Formula & Symmetry & Case & Method & Remark & Result \\
\hline
Au1 Cs1 Se1 & Cmcm, orthorhombic & uniaxial strain ε = +1.2% along [100] & MACE-MPA-0 (machine-learned potential) & doubtful: it relaxed to a cell whose proportions differ from the given one's by over 8% & E_strained − E_unstrained 0.414 meV/atom; σ_uniaxial (tensile > 0) 0.280 GPa \\
Ta2Nb3C2N3 & Amm2 & +3.6% biaxial strain in the (001) plane & MACE-MPA-0 (machine-learned potential) & - & E_strained − E_unstrained 54.16 meV/atom; direction-averaged in-plane stress σ_ip (positive for tension) 20.28 GPa \\
Al2 In1 P3 & Pmm2, orthorhombic & uniaxial ε_[010] = +3%, ε_⊥ = 0 & r2SCAN meta-GGA & - & E_strained − E_unstrained 9.181 meV/atom; σ_uniaxial (tensile > 0) 4.353 GPa \\
MgS & F-43m & +1.5% uniaxial strain along [111] & SevenNet-0+D3(BJ) (machine-learned potential) & - & E_strained − E_unstrained 1.260 meV/atom; σ_uniaxial (tensile > 0) 1.230 GPa \\
Cd5 Mg1 S6 & P31m, trigonal & uniaxial strain ε = +1% along [0001] & PET-OMat-S (machine-learned potential) & - & E_strained − E_unstrained 0.466 meV/atom; σ_uniaxial (tensile > 0) 0.609 GPa \\
CoNi4Si10 & I4/m & +2% biaxial strain in the (001) plane, other dimensions held & GFN1-xTB (tight binding) & - & E_strained − E_unstrained 4.940 meV/atom; direction-averaged in-plane stress σ_ip (positive for tension) 2.243 GPa \\
Hg1 O3 Zn2 & R3, rhombohedral & +2.4% biaxial strain parallel to (0001) & SevenNet-0+D3(BJ) (machine-learned potential) & - & E_strained − E_unstrained 6.861 meV/atom; direction-averaged in-plane stress σ_ip (positive for tension) 3.238 GPa \\
calcite-type GaBO3 & R-3c & -1.5% uniaxial strain along [1-100], other dimensions held & DFT (PBEsol) & - & E_strained − E_unstrained 2.953 meV/atom; σ_uniaxial (tensile > 0) -6.665 GPa \\
Mg2 O4 Pt1 & Imma, orthorhombic & uniaxial strain ε = -0.75% along [001] & PET-MAD-S 1.6 (machine-learned potential) & - & E_strained − E_unstrained 0.191 meV/atom; σ_uniaxial (tensile > 0) -0.711 GPa \\
tetragonal BaTiO3 & - & -1% biaxial strain parallel to (001) & PW91 & - & E_strained − E_unstrained 2.159 meV/atom; direction-averaged in-plane stress σ_ip (positive for tension) -2.680 GPa \\
Ge2 Hf1 O8 Zr1 & I-4, tetragonal & -0.75% biaxial strain parallel to (001) & SevenNet-0 (machine-learned potential) & - & E_strained − E_unstrained 1.546 meV/atom; direction-averaged in-plane stress σ_ip (positive for tension) -3.128 GPa \\
Al2 As1 Sb1 & P3m1, trigonal & -2% biaxial strain parallel to (0001) & DFT (PBEsol) & - & E_strained − E_unstrained 9.065 meV/atom; direction-averaged in-plane stress σ_ip (positive for tension) -2.834 GPa \\
FeNi5 & P-3m1 & -2.4% uniaxial strain along [0001] & PET-OMat-S (machine-learned potential) & - & E_strained − E_unstrained 6.594 meV/atom; σ_uniaxial (tensile > 0) -8.144 GPa \\
VNbS4 & - & sheet, +1% uniaxial strain along a shortest lattice vector & MACE-MPA-0 (machine-learned potential) & - & E_strained − E_unstrained 0.918 meV/atom; in-plane uniaxial stress (+ tensile, − compressive) 0.954 N/m \\
rock-salt CsI & - & -1.5% biaxial strain parallel to (001) & MACE-MPA-0 (machine-learned potential) & - & E_strained − E_unstrained 2.361 meV/atom; direction-averaged in-plane stress σ_ip (positive for tension) -0.450 GPa \\
Cl1 Hg1 & I4/mmm, tetragonal & -1% biaxial strain parallel to (100) & SevenNet-0+D3(BJ) (machine-learned potential) & - & E_strained − E_unstrained 0.474 meV/atom; direction-averaged in-plane stress σ_ip (positive for tension) -0.264 GPa \\
MgZnO2 & C2/m & +1% uniaxial strain along [001] & rigid-ion Morse (force field) & - & E_strained − E_unstrained 0.770 meV/atom; σ_uniaxial (tensile > 0) 2.645 GPa \\
AgCuS & Cmcm & -1.2% biaxial strain in the (010) plane & DFT (PBE) & - & E_strained − E_unstrained 1.391 meV/atom; direction-averaged in-plane stress σ_ip (positive for tension) -0.873 GPa \\
Be2 C2 Ta1 V1 & P-6m2, hexagonal & -0.75% biaxial strain parallel to (10-10) & PET-OMat-S (machine-learned potential) & - & E_strained − E_unstrained 1.497 meV/atom; direction-averaged in-plane stress σ_ip (positive for tension) -3.742 GPa \\
Ge2SbAsTe5 & P3m1 & -0.75% biaxial strain in the (0001) plane & rev-vdW-DF2 & - & E_strained − E_unstrained 0.851 meV/atom; direction-averaged in-plane stress σ_ip (positive for tension) -0.624 GPa \\
Ba1 O6 Sr1 Zr2 & Amm2, orthorhombic & +4.5% biaxial strain parallel to (001) & DFT (PBEsol) & - & E_strained − E_unstrained 49.61 meV/atom; direction-averaged in-plane stress σ_ip (positive for tension) 11.66 GPa \\
Ce1 H6 La1 & R-3m, rhombohedral & +3% biaxial strain parallel to (11-20) & MACE-MPA-0 (machine-learned potential) & - & E_strained − E_unstrained 10.12 meV/atom; direction-averaged in-plane stress σ_ip (positive for tension) 4.971 GPa \\
Si3CGe2 & P3m1 & +3% biaxial strain in the (0001) plane, other dimensions held & MACE-MPA-0 (machine-learned potential) & - & E_strained − E_unstrained 15.05 meV/atom; direction-averaged in-plane stress σ_ip (positive for tension) 4.303 GPa \\
Fe9 Pt1 Sn2 & Cmmm, orthorhombic & uniaxial strain ε = +3.6% along [100] & MACE-MPA-0 (machine-learned potential) & - & E_strained − E_unstrained 7.407 meV/atom; σ_uniaxial (tensile > 0) 4.186 GPa \\